Relaxed structures from a DFT study of interstitial H near the interface of Al2O3 on Ge(001)

They can include metastable forms and reference structures, such as a clean host or a free molecule. Learned potentials proposed many of the starting structures, and made any amorphous part.

A periodic cell (Al52Ge96H5O90, charge +1), relaxed in r2SCAN:
243
Lattice="11.3521 0 0 0 11.3521 0 0.9681 0.4424 29.8057" pbc="T T T"
O 8.52 8.744 0.077
Ge 5.012 10.577 0.417
Ge 2.051 1.958 0.519
Ge 4.39 4.234 0.486
Ge 7.467 1.427 0.682
Ge 10.586 4.885 0.732
Ge 1.07 6.545 0.816
Ge 7.455 7.445 0.834
Ge 9.871 9.709 0.878
Ge 3.349 0.324 1.889
Ge 5.97 2.94 1.917
Ge 0.289 3.039 1.915
Ge 3.072 5.745 1.96
Ge 5.824 8.806 1.972
Ge 8.844 5.859 2.105
Ge 0.234 8.476 2.076
Ge 8.766 0.072 2.184
Ge 1.749 10.131 3.218
Ge 4.461 7.265 3.333
Ge 10.275 1.562 3.386
Ge 7.332 4.417 3.369
Ge 4.628 1.603 3.499
Ge 1.752 4.311 3.464
Ge 7.327 10.009 3.537
Ge 10.181 7.238 3.625
Ge 0.357 0.146 4.775
Ge 8.794 2.985 4.782
Ge 5.928 5.864 4.779
Ge 3.078 8.694 4.763
Ge 5.976 0.139 4.907
Ge 3.156 2.953 4.904
Ge 0.309 5.754 4.87
Ge 8.764 8.658 4.971
Ge 1.691 7.255 6.236
Ge 4.512 10.065 6.243
Ge 10.246 10.117 6.249
Ge 1.727 1.53 6.285
Ge 7.409 1.575 6.272
Ge 4.553 4.438 6.253
Ge 10.209 4.371 6.255
Ge 7.337 7.211 6.303
Ge 3.134 0.115 7.694
Ge 8.834 0.167 7.686
Ge 0.275 2.964 7.668
Ge 5.969 3.003 7.666
Ge 3.123 5.846 7.659
Ge 8.798 5.794 7.674
Ge 0.268 8.658 7.665
Ge 5.93 8.666 7.677
Ge 4.554 1.562 9.097
Ge 10.232 1.574 9.117
Ge 1.697 4.409 9.079
Ge 7.4 4.386 9.096
Ge 10.199 7.232 9.105
Ge 4.525 7.253 9.088
Ge 1.694 10.064 9.079
Ge 7.381 10.085 9.084
Ge 6.002 0.173 10.529
Ge 3.085 2.954 10.504
Ge 8.798 2.971 10.527
Ge 5.975 5.837 10.451
Ge 11.642 5.823 10.529
Ge 3.091 8.652 10.489
Ge 8.777 8.658 10.524
Ge 11.666 11.504 10.489
Ge 4.551 4.413 11.816
Ge 10.243 4.356 11.938
Ge 7.332 7.223 11.939
Ge 4.504 10.09 11.857
Ge 10.223 10.129 11.876
Ge 1.676 1.537 11.992
Ge 7.429 1.571 12.004
Ge 1.691 7.282 11.961
Ge 5.93 3.057 13.291
Ge 3.163 5.796 13.255
Ge 8.806 5.784 13.3
Ge 5.859 8.682 13.293
Ge 11.623 8.781 13.338
Ge 3.141 11.453 13.37
Ge 8.938 11.519 13.408
Ge 11.542 2.877 13.452
Ge 1.798 4.319 14.641
Ge 10.16 7.329 14.643
Ge 7.339 10.101 14.599
Ge 4.65 1.509 14.705
Ge 7.45 4.322 14.765
Ge 4.476 7.218 14.759
Ge 1.654 10.173 14.9
Ge 10.112 1.629 15.141
Ge 11.734 5.91 15.777
Ge 6.438 0.507 15.972
Ge 6.257 6.05 15.981
Ge 8.541 8.579 16.015
Ge 3.113 2.797 16.098
Ge 2.785 8.389 16.162
Ge 7.936 2.474 16.37
Ge 0.572 0.442 16.533
O 7.466 7.228 16.677
O 1.422 7.124 16.821
H 11.037 5.269 17.005
O 1.772 1.895 17.084
O 6.388 3.144 17.383
O 9.108 9.48 17.378
H 5.909 11.522 17.354
O 3.47 9.056 17.608
O 3.587 3.53 17.656
O 5.763 5.845 17.716
O 11.742 10.959 18.05
O 8.708 2.312 18.065
O 6.474 9.144 18.166
Al 5.248 4.217 18.398
Al 0.885 6.631 18.485
Al 6.592 7.33 18.526
Al 1.844 3.103 18.565
Al 4.802 9.188 18.691
O 1.678 5.062 18.768
Al 7.054 2.409 18.979
O 11.412 3.026 18.996
Al 8.321 9.355 18.963
O 5.778 1.278 19.219
O 1.216 8.265 19.238
O 10.719 6.172 19.334
O 8.125 7.566 19.386
Al 11.615 9.893 19.42
Al 9.857 2.186 19.537
O 5.071 7.69 19.586
O 6.598 3.943 19.741
H 2.079 8.216 19.673
O 4.365 4.794 19.831
O 10.073 9.119 19.811
O 4.465 10.401 19.934
O 7.705 10.631 20.044
Al 11.186 4.529 20.055
O 2.501 3.008 20.215
Al 6.034 11.303 20.224
Al 2.702 4.934 20.292
Al 9.745 7.405 20.335
O 8.113 1.861 20.354
O 10.28 0.63 20.534
O 9.763 3.706 20.699
O 1.371 10.671 20.697
O 2.889 6.663 20.972
Al 5.618 4.418 21.148
Al 3.13 10.518 21.119
O 1.077 4.944 21.262
Al 4.539 7.515 21.278
Al 8.524 11.636 21.372
Al 8.398 3.092 21.625
Al 11.62 0.443 21.68
O 5.619 6.117 21.721
O 11.157 7.346 21.716
O 8.758 6.956 21.817
Al 2.735 2.414 21.878
Al 1.382 6.575 21.936
O 3.469 0.676 22.026
O 3.505 9.002 22.001
O 6.295 11.541 21.992
O 4.557 3.298 22.073
O 6.234 8.501 22.109
O 0.973 1.899 22.318
O 7.254 4.204 22.338
Al 7.054 6.96 22.297
O 8.836 1.644 22.581
O 8.506 10.305 22.683
Al 4.937 0.617 23.072
Al 10.02 7.082 23.063
Al 6.768 9.841 23.134
O 11.28 10.876 23.163
O 2.571 3.256 23.507
O 1.763 6.636 23.578
Al 4.292 3.46 23.834
Al 3.855 9.07 23.77
O 5.117 10.377 23.847
O 7.403 6.429 23.957
Al 9.767 10.231 23.991
Al 0.899 2.686 24.069
Al 7.114 4.572 24.108
O 10.395 5.765 24.219
O 10.008 8.436 24.177
O 4.834 1.83 24.329
Al 8.872 1.819 24.302
O 10.3 2.881 24.429
O 4.444 7.59 24.366
O 5.308 4.771 24.529
O 7.379 2.752 24.568
O 2.589 10.01 24.645
Al 1.049 10.906 24.582
Al 12.142 5.906 24.728
O 7.135 9.1 24.844
O 9.024 11.547 25
O 1.322 1.227 25.063
O 0.869 4.226 25.196
Al 9.943 4.387 25.399
Al 4.897 6.34 25.44
Al 7.647 7.448 25.388
O 11.205 10.055 25.586
O 8.163 4.704 25.673
Al 10.722 8.242 25.949
Al 5.178 1.459 26.074
O 12.027 6.974 26.129
O 6.581 11.715 26.186
Al 7.311 3.231 26.334
Al 6.427 9.957 26.291
O 9.053 7.623 26.417
Al 3.243 10.137 26.379
O 3.724 0.568 26.467
O 6.337 6.873 26.474
O 2.767 3.091 26.668
O 3.761 5.874 26.713
Al 8.396 11.66 26.745
Al 2.129 1.434 26.785
O 5.667 2.969 26.826
O 8.523 2.132 26.898
Al 0.909 3.83 26.975
O 2.754 8.499 26.968
O 4.878 9.583 26.952
O 10.449 4.047 27.057
O 1.69 10.959 27.229
Al 2.142 6.827 27.276
O 7.922 9.941 27.332
O 11.935 2.157 27.499
Al 11.264 10.559 27.453
Al 3.46 4.348 27.623
O 9.982 11.728 27.59
O 10.722 8.888 27.663
Al 10.14 2.264 27.775
O 1.771 5.085 27.874
Al 8.991 8.649 27.963
Al 6.396 6.813 28.285
Al 3.88 8.601 28.443
O 6.225 5.176 28.87
O 8.004 7.439 28.905
H 5.538 10.537 28.868
O 2.61 1.352 28.981
O 2.554 7.315 28.978
Al 2.133 11.03 29.004
O 5.255 7.788 29.074
H 10.967 5.057 29.167
O 11.77 10.786 29.311
O 9.599 2.599 29.431
O 3.948 3.769 29.37
O 3.3 9.913 29.457
O 7.313 0.749 29.656

A periodic cell (Al52Ge96H5O90, net moment 1 μB), relaxed in r2SCAN:
243
Lattice="11.3521 0 0 0 11.3521 0 0.9681 0.4424 29.8057" pbc="T T T"
O 8.529 8.758 0.078
Ge 5.037 10.591 0.421
Ge 2.075 1.973 0.514
Ge 4.407 4.244 0.482
Ge 7.482 1.436 0.688
Ge 10.602 4.896 0.742
Ge 1.084 6.556 0.823
Ge 7.47 7.457 0.844
Ge 9.883 9.72 0.886
Ge 3.362 0.334 1.881
Ge 5.981 2.95 1.92
Ge 0.306 3.041 1.907
Ge 3.088 5.754 1.961
Ge 5.84 8.817 1.977
Ge 8.857 5.868 2.109
Ge 0.248 8.489 2.084
Ge 8.78 0.083 2.193
Ge 1.768 10.146 3.221
Ge 4.478 7.275 3.336
Ge 10.296 1.575 3.388
Ge 7.346 4.427 3.371
Ge 4.64 1.61 3.499
Ge 1.765 4.316 3.462
Ge 7.341 10.019 3.545
Ge 10.195 7.247 3.631
Ge 0.372 0.154 4.776
Ge 8.806 2.99 4.777
Ge 5.942 5.871 4.781
Ge 3.088 8.7 4.758
Ge 5.988 0.149 4.912
Ge 3.169 2.962 4.906
Ge 0.325 5.762 4.873
Ge 8.779 8.668 4.979
Ge 1.71 7.266 6.235
Ge 4.523 10.071 6.246
Ge 1.74 1.539 6.292
Ge 7.427 1.587 6.271
Ge 4.568 4.447 6.255
Ge 10.22 4.377 6.256
Ge 7.351 7.218 6.309
Ge 10.265 10.129 6.253
Ge 3.148 0.122 7.701
Ge 8.845 0.175 7.684
Ge 0.285 2.972 7.676
Ge 5.981 3.007 7.662
Ge 3.132 5.85 7.655
Ge 8.813 5.8 7.682
Ge 0.283 8.661 7.659
Ge 5.941 8.674 7.684
Ge 4.572 1.574 9.101
Ge 10.242 1.576 9.123
Ge 1.712 4.422 9.083
Ge 7.407 4.388 9.099
Ge 10.222 7.242 9.105
Ge 4.533 7.254 9.09
Ge 1.702 10.066 9.081
Ge 7.398 10.096 9.088
Ge 6.011 0.177 10.53
Ge 3.089 2.954 10.497
Ge 8.806 2.975 10.534
Ge 5.982 5.837 10.455
Ge 11.652 5.827 10.534
Ge 3.099 8.654 10.494
Ge 8.79 8.658 10.516
Ge 11.673 11.502 10.496
Ge 4.554 4.412 11.821
Ge 10.25 4.365 11.944
Ge 7.35 7.229 11.932
Ge 4.511 10.096 11.861
Ge 10.229 10.125 11.887
Ge 1.686 1.542 11.99
Ge 7.434 1.571 12.012
Ge 1.7 7.286 11.975
Ge 5.934 3.057 13.3
Ge 3.17 5.797 13.271
Ge 8.802 5.783 13.301
Ge 5.869 8.676 13.276
Ge 11.539 2.867 13.442
Ge 11.63 8.779 13.362
Ge 3.134 11.449 13.368
Ge 8.937 11.514 13.419
Ge 1.788 4.309 14.635
Ge 7.334 10.088 14.602
Ge 4.645 1.503 14.705
Ge 10.165 7.311 14.658
Ge 7.471 4.305 14.779
Ge 4.512 7.221 14.762
Ge 1.676 10.17 14.927
Ge 10.111 1.64 15.146
Ge 11.693 5.844 15.795
Ge 6.411 0.478 15.98
Ge 6.27 6.029 15.981
Ge 8.537 8.562 16.02
Ge 3.101 2.793 16.093
Ge 2.758 8.313 16.141
Ge 7.929 2.437 16.375
Ge 0.559 0.449 16.535
O 7.473 7.206 16.696
O 1.407 7.039 16.825
H 10.991 5.184 17.005
O 1.766 1.893 17.092
H 5.836 11.447 17.332
O 6.371 3.127 17.394
O 9.079 9.472 17.392
O 3.566 3.535 17.656
O 5.75 5.831 17.715
O 3.343 8.925 17.706
O 8.696 2.293 18.079
O 11.7 11.012 18.076
O 6.418 9.114 18.156
Al 5.236 4.204 18.397
Al 0.892 6.66 18.519
Al 6.578 7.309 18.527
Al 1.84 3.103 18.568
H 2.062 8.64 18.631
Al 4.757 9.134 18.714
O 1.653 5.064 18.813
Al 7.039 2.399 18.986
O 11.407 3.022 18.999
Al 8.298 9.345 18.973
O 1.211 8.366 19.089
O 5.75 1.284 19.246
O 10.727 6.195 19.358
O 8.104 7.562 19.401
Al 11.566 9.912 19.421
Al 9.851 2.183 19.534
O 5.068 7.654 19.611
O 6.604 3.942 19.746
O 4.357 4.767 19.836
O 10.04 9.126 19.841
O 4.428 10.379 19.927
O 7.673 10.624 20.04
Al 11.194 4.532 20.054
O 2.488 2.996 20.227
Al 5.998 11.289 20.221
Al 2.697 4.914 20.323
Al 9.731 7.409 20.345
O 8.098 1.853 20.363
O 10.263 0.624 20.539
O 9.758 3.705 20.69
O 1.341 10.674 20.706
O 2.912 6.597 21.04
Al 5.614 4.406 21.146
Al 3.093 10.48 21.121
O 1.055 4.938 21.294
Al 4.518 7.481 21.296
Al 8.503 11.634 21.369
Al 8.396 3.091 21.621
Al 11.603 0.442 21.686
O 5.623 6.099 21.735
O 11.163 7.365 21.713
O 8.761 6.951 21.83
Al 2.727 2.392 21.882
Al 1.383 6.579 21.944
O 3.45 0.649 22.028
O 3.498 8.983 22.015
O 6.275 11.521 21.992
O 4.56 3.279 22.074
O 6.235 8.49 22.12
O 0.962 1.895 22.326
O 7.259 4.197 22.348
Al 7.054 6.952 22.303
O 8.83 1.641 22.583
O 8.495 10.308 22.685
Al 4.919 0.598 23.072
Al 10.034 7.089 23.064
Al 6.759 9.836 23.135
O 11.269 10.879 23.173
O 2.573 3.245 23.506
O 1.732 6.676 23.594
Al 4.294 3.449 23.832
Al 3.847 9.059 23.778
O 5.11 10.366 23.86
O 7.397 6.425 23.966
Al 9.757 10.234 23.992
Al 0.897 2.686 24.07
Al 7.113 4.567 24.112
O 10.389 5.77 24.226
O 10.006 8.44 24.182
O 4.833 1.818 24.326
Al 8.869 1.818 24.302
O 10.296 2.882 24.432
O 4.441 7.579 24.37
O 5.306 4.762 24.532
O 7.378 2.748 24.578
O 2.585 10.011 24.648
Al 1.044 10.908 24.587
Al 12.134 5.912 24.738
O 7.139 9.101 24.849
O 9.022 11.55 25.006
O 1.32 1.229 25.067
O 0.871 4.229 25.192
Al 9.939 4.388 25.399
Al 4.905 6.335 25.444
Al 7.652 7.449 25.391
O 11.207 10.057 25.595
O 8.161 4.702 25.678
Al 10.724 8.248 25.957
Al 5.181 1.457 26.073
O 12.021 6.974 26.144
O 6.584 11.716 26.191
Al 7.311 3.231 26.343
Al 6.431 9.959 26.294
O 9.055 7.63 26.423
Al 3.243 10.14 26.381
O 3.726 0.57 26.466
O 6.344 6.872 26.476
O 2.769 3.095 26.661
O 3.766 5.876 26.714
Al 2.134 1.438 26.79
O 5.666 2.968 26.826
Al 8.399 11.664 26.755
O 8.523 2.135 26.912
O 4.88 9.583 26.948
Al 0.912 3.833 26.973
O 2.755 8.5 26.965
O 10.452 4.049 27.054
O 1.695 10.964 27.233
Al 2.144 6.83 27.281
O 7.926 9.946 27.336
O 11.939 2.162 27.5
Al 11.271 10.562 27.462
Al 3.464 4.351 27.62
O 9.989 11.733 27.591
O 10.727 8.892 27.671
Al 10.145 2.268 27.781
O 1.774 5.087 27.869
Al 8.997 8.657 27.973
Al 6.41 6.817 28.289
Al 3.886 8.602 28.439
O 6.256 5.179 28.87
O 8.013 7.45 28.912
H 5.56 10.537 28.878
O 2.623 1.365 28.974
O 2.561 7.32 28.979
Al 2.144 11.043 29.008
O 5.261 7.787 29.066
H 10.985 5.082 29.173
O 11.78 10.795 29.314
O 9.615 2.608 29.436
O 3.967 3.787 29.351
O 3.31 9.92 29.445
O 7.339 0.757 29.646

A periodic cell (Al52Ge96H5O90, charge -1), relaxed in r2SCAN:
243
Lattice="11.3521 0 0 0 11.3521 0 0.9681 0.4424 29.8057" pbc="T T T"
O 8.536 8.742 0.081
Ge 5.043 10.568 0.429
Ge 2.082 1.95 0.526
Ge 4.415 4.22 0.474
Ge 7.505 1.42 0.681
Ge 10.62 4.878 0.738
Ge 1.101 6.538 0.81
Ge 7.48 7.438 0.832
Ge 9.894 9.7 0.876
Ge 3.382 0.321 1.898
Ge 6.005 2.937 1.914
Ge 0.329 3.037 1.924
Ge 3.107 5.742 1.951
Ge 5.861 8.8 1.983
Ge 8.877 5.858 2.107
Ge 0.268 8.474 2.072
Ge 8.804 0.069 2.187
Ge 1.784 10.127 3.224
Ge 4.499 7.258 3.336
Ge 10.315 1.56 3.389
Ge 7.369 4.413 3.373
Ge 4.67 1.6 3.505
Ge 1.794 4.314 3.468
Ge 7.368 10.008 3.543
Ge 10.222 7.235 3.63
Ge 0.397 0.149 4.783
Ge 8.837 2.983 4.786
Ge 5.97 5.864 4.787
Ge 3.121 8.691 4.764
Ge 6.02 0.138 4.917
Ge 3.2 2.958 4.911
Ge 0.355 5.756 4.881
Ge 8.807 8.659 4.98
Ge 1.747 7.254 6.245
Ge 1.77 1.536 6.294
Ge 7.459 1.574 6.279
Ge 4.598 4.441 6.266
Ge 10.254 4.369 6.263
Ge 7.38 7.213 6.313
Ge 4.556 10.062 6.251
Ge 10.291 10.121 6.259
Ge 3.186 0.125 7.7
Ge 8.88 0.17 7.705
Ge 0.321 2.969 7.689
Ge 6.024 3.007 7.671
Ge 3.175 5.847 7.685
Ge 8.851 5.801 7.683
Ge 0.329 8.667 7.664
Ge 5.971 8.665 7.696
Ge 4.606 1.574 9.103
Ge 10.279 1.578 9.144
Ge 1.742 4.414 9.108
Ge 7.446 4.396 9.101
Ge 10.269 7.247 9.096
Ge 4.574 7.257 9.126
Ge 1.748 10.075 9.087
Ge 7.422 10.089 9.103
Ge 6.034 0.181 10.546
Ge 3.149 2.961 10.525
Ge 8.844 2.991 10.543
Ge 6.04 5.835 10.483
Ge 0.347 5.859 10.547
Ge 3.134 8.672 10.517
Ge 8.845 8.656 10.515
Ge 0.373 11.503 10.513
Ge 4.588 4.435 11.853
Ge 10.299 4.388 11.94
Ge 7.44 7.225 11.945
Ge 4.58 10.069 11.901
Ge 10.283 10.115 11.893
Ge 1.757 1.516 12.019
Ge 7.469 1.579 12.008
Ge 1.767 7.283 12.007
Ge 5.957 3.047 13.306
Ge 3.336 5.928 13.332
Ge 5.934 8.618 13.291
Ge 9.004 0.199 13.393
Ge 11.649 2.944 13.401
Ge 8.864 5.779 13.36
Ge 11.64 8.745 13.39
Ge 3.183 11.4 13.454
Ge 7.405 10.107 14.545
Ge 1.878 4.415 14.588
Ge 4.668 1.51 14.749
Ge 7.356 4.432 14.796
Ge 10.223 7.298 14.76
Ge 4.329 7.608 14.888
Ge 10.089 1.833 15.013
Ge 1.513 10.249 14.988
Ge 6.497 0.498 15.946
Ge 11.782 5.828 15.9
Ge 6.119 6.233 15.929
Ge 8.539 8.589 16.035
Ge 3.112 2.863 16.062
Ge 7.847 2.566 16.357
Ge 11.784 0.702 16.478
O 7.457 7.25 16.668
Ge 1.904 8.744 16.923
O 1.744 1.995 17.025
H 11.014 5.015 16.952
O 1.529 6.888 16.982
H 6.046 11.467 17.345
O 6.314 3.109 17.378
O 9.009 9.531 17.409
O 3.562 3.574 17.635
O 3.442 9.056 17.635
O 5.74 5.855 17.692
O 8.667 2.328 18.016
O 11.396 11.415 18.052
O 6.389 9.092 18.224
Al 5.222 4.232 18.37
O 0.787 8.735 18.362
Al 1.833 3.166 18.564
Al 6.533 7.286 18.578
Al 0.953 6.801 18.751
Al 4.716 9.115 18.763
O 11.401 3.009 18.948
O 1.605 5.013 18.889
Al 7.023 2.389 18.971
Al 8.217 9.335 18.985
O 5.726 1.294 19.267
O 10.689 6.223 19.335
Al 11.364 10.107 19.253
O 8.065 7.549 19.432
Al 9.872 2.174 19.458
O 4.998 7.62 19.647
O 6.62 3.943 19.706
O 4.346 4.727 19.821
O 9.943 9.199 19.844
Al 11.22 4.565 19.994
H 1.75 7.324 20.049
O 4.413 10.377 19.961
O 7.614 10.627 20.053
O 2.469 2.966 20.237
Al 5.953 11.297 20.245
O 8.123 1.833 20.313
Al 9.735 7.45 20.336
Al 2.703 4.873 20.417
O 10.258 0.571 20.494
O 9.787 3.684 20.638
O 1.292 10.661 20.602
Al 5.623 4.361 21.109
Al 3.026 10.422 21.081
O 1.013 4.989 21.309
Al 8.523 11.604 21.321
Al 4.579 7.386 21.368
O 3.142 6.304 21.468
Al 11.593 0.395 21.648
Al 8.443 3.068 21.573
O 11.149 7.47 21.631
O 5.771 6.04 21.662
Al 1.412 6.69 21.815
Al 2.701 2.328 21.861
O 8.809 6.955 21.855
O 3.383 0.585 22.035
O 4.588 3.218 22.046
O 3.426 8.928 21.992
O 6.216 11.48 22.022
O 6.2 8.432 22.147
O 0.93 1.854 22.31
O 7.303 4.122 22.347
Al 7.119 6.93 22.291
O 8.857 1.606 22.54
O 8.461 10.288 22.665
Al 10.143 7.104 23.034
Al 4.849 0.536 23.081
Al 6.715 9.821 23.112
O 11.251 10.84 23.146
O 2.571 3.201 23.467
O 1.45 6.895 23.532
Al 3.778 8.999 23.749
Al 4.295 3.41 23.783
O 5.054 10.302 23.867
Al 0.885 2.669 24.028
O 7.36 6.388 23.967
Al 9.725 10.206 23.955
Al 7.111 4.527 24.083
O 10.352 5.756 24.232
O 9.989 8.428 24.186
O 4.806 1.779 24.317
Al 8.868 1.792 24.254
O 10.289 2.866 24.419
O 4.374 7.52 24.355
O 5.302 4.714 24.51
O 7.374 2.694 24.579
O 2.556 9.981 24.643
Al 1.022 10.876 24.555
Al 12.106 5.917 24.693
O 7.126 9.083 24.836
O 1.306 1.202 25.033
O 9.022 11.533 24.988
O 0.902 4.228 25.143
Al 9.914 4.378 25.376
Al 4.914 6.293 25.415
Al 7.656 7.428 25.364
O 11.213 10.033 25.596
O 8.139 4.663 25.67
Al 10.728 8.221 25.94
Al 5.168 1.434 26.055
O 12.019 6.93 26.151
O 6.573 11.694 26.181
Al 7.299 3.192 26.329
Al 6.421 9.936 26.279
O 9.049 7.604 26.415
Al 3.237 10.109 26.358
O 3.718 0.539 26.454
O 6.342 6.858 26.462
O 2.774 3.057 26.632
Al 2.118 1.407 26.731
O 3.785 5.837 26.705
Al 8.397 11.647 26.733
O 5.648 2.945 26.822
O 8.502 2.112 26.945
Al 0.922 3.816 26.926
O 10.46 4.027 27.02
O 2.758 8.468 26.954
O 4.875 9.565 26.957
O 1.695 10.944 27.225
Al 2.154 6.789 27.262
O 7.92 9.93 27.326
Al 11.269 10.536 27.439
O 11.945 2.143 27.468
Al 3.484 4.301 27.594
O 9.992 11.713 27.57
O 10.721 8.868 27.663
Al 10.15 2.249 27.757
O 1.793 5.043 27.856
Al 8.99 8.634 27.946
Al 6.408 6.799 28.27
Al 3.892 8.584 28.421
O 6.262 5.162 28.865
O 8.013 7.435 28.906
H 5.558 10.521 28.885
O 2.614 1.343 29.004
O 2.569 7.287 28.965
Al 2.145 11.022 28.992
O 5.262 7.765 29.062
H 11.01 5.048 29.169
O 11.78 10.771 29.301
O 9.645 2.581 29.43
O 3.978 3.75 29.355
O 3.304 9.892 29.44
O 7.345 0.738 29.665
